DFT results

Within r²SCAN+rVV10, SiMe4 adsorbed on amorphous HfO2 with 6.7 OH per nm² (adsorbed as the whole molecule, 0.84 per square nanometre) (remark: one small patch, and a learned potential made the glass) is found to have a min. nonbonded d(H···Hf), H in adsorbate, Hf in surface of 3.11 Å.